Simulation summary

Task: estimate the PBEsol+DMFT result for manganese on the indium site in zinc-blende InAs (F-43m) (Mn doping level: 12.5%).
Answer: maximum PM-phase persistent d-shell moment 4.513 μ_B and largest instantaneous d-electron local moment 4.577 μ_B

Task: estimate the PBEsol+DMFT result for an atomically thin sheet of VSn2Se6 (R-3) (number of layers: 1) (remark: not the ground state).
Answer: maximum PM-phase persistent d-shell moment 0.585 μ_B, largest instantaneous d-electron local moment 1.879 μ_B and m*/m_band 1.365

Task: estimate the PBEsol+DMFT result for a film, in (001) orientation, of MnAsSe (~8 Å thick, indexed on the ordered crystal's axes).
Answer: maximum PM-phase persistent d-shell moment 2.818 μ_B and largest instantaneous d-electron local moment 3.135 μ_B

Task: estimate the PBEsol+DMFT result for MnRhCoGa(110) surface (F-43m) (film thickness 4.1 Å).
Answer: maximum PM-phase persistent d-shell moment 3.772 μ_B and largest instantaneous d-electron local moment 3.895 μ_B

Q: What does PBEsol+DMFT give for Cs2PdI2Br4 (I4/mmm)?
A: The maximum PM-phase persistent d-shell moment is 0.000 μ_B and the largest instantaneous d-electron local moment is 0.863 μ_B.

Q: What does PBEsol+DMFT give for cobalt on the ruthenium site in Mo3Ru (Pm-3n) (Co doping level: 12.5%)?
A: The maximum PM-phase persistent d-shell moment is 0.552 μ_B and the largest instantaneous d-electron local moment is 1.771 μ_B.

Q: What does PBEsol+DMFT give for LiCu3MnSe4 (P-43m)?
A: The maximum PM-phase persistent d-shell moment is 3.727 μ_B and the largest instantaneous d-electron local moment is 3.886 μ_B.

Task: estimate the PBEsol+DMFT result for MoAlN2 (P3m1).
Answer: maximum PM-phase persistent d-shell moment 0.290 μ_B, largest instantaneous d-electron local moment 1.788 μ_B and m*/m_band 1.178

Task: estimate the PBEsol+DMFT result for a neutral cobalt-site vacancy in MnCoGe (P31m) (calculated in a cell of 27 atoms).
Answer: maximum PM-phase persistent d-shell moment 3.101 μ_B and largest instantaneous d-electron local moment 3.343 μ_B

Task: estimate the PBEsol+DMFT result for the (010) surface of V2Se3 (Cm) (10.3 Å film).
Answer: maximum PM-phase persistent d-shell moment 1.365 μ_B, largest instantaneous d-electron local moment 2.222 μ_B and m*/m_band 2.203

Task: estimate the PBEsol+DMFT result for antiperovskite Ti3TlC.
Answer: maximum PM-phase persistent d-shell moment 0.195 μ_B, largest instantaneous d-electron local moment 1.613 μ_B and m*/m_band 1.269

Q: What does PBEsol+DMFT give for BaMoFeP2(100) surface (I-4m2) (film thickness 7.7 Å)?
A: The maximum PM-phase persistent d-shell moment is 1.909 μ_B and the largest instantaneous d-electron local moment is 2.288 μ_B.

Q: What does PBEsol+DMFT give for AgMnSe2(11-20) surface (R3m) (film thickness 7.3 Å) (remark: not the ground state)?
A: The maximum PM-phase persistent d-shell moment is 3.973 μ_B and the largest instantaneous d-electron local moment is 4.085 μ_B.

Q: What does PBEsol+DMFT give for a neutral Al vacancy (next to 4 Al, 2 Mo, 6 Ni and 2 Ti) in TiMoNi2Al4 (Pmm2) (32-atom cell)?
A: The maximum PM-phase persistent d-shell moment is 0.219 μ_B and the largest instantaneous d-electron local moment is 1.756 μ_B.

Q: What does PBEsol+DMFT give for LaRhSi2 (P2_1/m)?
A: The maximum PM-phase persistent d-shell moment is 0.052 μ_B, the largest instantaneous d-electron local moment is 1.176 μ_B and the m*/m_band is 1.036.

Task: estimate the PBEsol+DMFT result for stannite-type CuMn2InSe4.
Answer: maximum PM-phase persistent d-shell moment 4.791 μ_B and largest instantaneous d-electron local moment 4.813 μ_B

Task: estimate the PBEsol+DMFT result for the (11-20) surface of FePt3Ni3 (R3m) (4.0 Å film).
Answer: maximum PM-phase persistent d-shell moment 2.881 μ_B and largest instantaneous d-electron local moment 2.999 μ_B

Task: estimate the PBEsol+DMFT result for LaCo2(11-20) surface (P6/mmm) (film thickness 5.8 Å).
Answer: maximum PM-phase persistent d-shell moment 1.008 μ_B, largest instantaneous d-electron local moment 1.637 μ_B and m*/m_band 2.670

Task: estimate the PBEsol+DMFT result for nickel on the manganese site in BaSrMn2O5 (P4/mmm) (substitution level 1/8) (remark: not the ground state).
Answer: maximum PM-phase persistent d-shell moment 3.747 μ_B and largest instantaneous d-electron local moment 3.857 μ_B

Q: What does PBEsol+DMFT give for V substituting for Pt in fluorite-type PtAl2 (Fm-3m) (1 in 8)?
A: The maximum PM-phase persistent d-shell moment is 3.107 μ_B and the largest instantaneous d-electron local moment is 3.364 μ_B.

Task: estimate the PBEsol+DMFT result for molybdenum on the cadmium site in chalcopyrite CdSiAs2 (substitution level 1/8).
Answer: maximum PM-phase persistent d-shell moment 0.818 μ_B and largest instantaneous d-electron local moment 1.785 μ_B

Q: What does PBEsol+DMFT give for L12 Fe3Ge?
A: The maximum PM-phase persistent d-shell moment is 1.494 μ_B and the largest instantaneous d-electron local moment is 2.174 μ_B.

Task: estimate the PBEsol+DMFT result for manganese on the molybdenum site in TaMoFe4 (F-43m) (substitution level 1/4).
Answer: maximum PM-phase persistent d-shell moment 3.341 μ_B and largest instantaneous d-electron local moment 3.557 μ_B

Task: estimate the PBEsol+DMFT result for Pt4NiAg(110) surface (P4/mmm) (film thickness 3.9 Å).
Answer: maximum PM-phase persistent d-shell moment 0.479 μ_B, largest instantaneous d-electron local moment 1.071 μ_B and m*/m_band 1.273

Q: What does PBEsol+DMFT give for Hf2VCN2(11-20) surface (P3m1) (film thickness 4.7 Å)?
A: The maximum PM-phase persistent d-shell moment is 0.248 μ_B, the largest instantaneous d-electron local moment is 1.757 μ_B and the m*/m_band is 1.107.

Task: estimate the PBEsol+DMFT result for V2Ru3 (I4/mmm).
Answer: maximum PM-phase persistent d-shell moment 0.134 μ_B and largest instantaneous d-electron local moment 1.775 μ_B

Task: estimate the PBEsol+DMFT result for the (11-20) surface of Fe2Si (P-3m1) (7.8 Å film).
Answer: maximum PM-phase persistent d-shell moment 2.230 μ_B and largest instantaneous d-electron local moment 2.555 μ_B

Task: estimate the PBEsol+DMFT result for a film, in (10-10) orientation, of ScCoGe (~11 Å thick, indexed on the ordered crystal's axes, outermost Sc replaced by Y).
Answer: maximum PM-phase persistent d-shell moment 0.306 μ_B, largest instantaneous d-electron local moment 1.470 μ_B and m*/m_band 1.350

Task: estimate the PBEsol+DMFT result for Mn3Co2Pt2Ni5 (Pm).
Answer: maximum PM-phase persistent d-shell moment 3.596 μ_B and largest instantaneous d-electron local moment 3.750 μ_B

Q: What does PBEsol+DMFT give for MoCo5 (P-62m)?
A: The maximum PM-phase persistent d-shell moment is 0.435 μ_B and the largest instantaneous d-electron local moment is 1.777 μ_B.

Task: estimate the PBEsol+DMFT result for a neutral oxygen-site vacancy in SrFeO6I (P312) (calculated in a cell of 27 atoms) (remark: not the ground state).
Answer: maximum PM-phase persistent d-shell moment 4.707 μ_B and largest instantaneous d-electron local moment 4.734 μ_B

Q: What does PBEsol+DMFT give for D019 Co3Pt (P6_3/mmc)?
A: The maximum PM-phase persistent d-shell moment is 0.905 μ_B and the largest instantaneous d-electron local moment is 1.668 μ_B.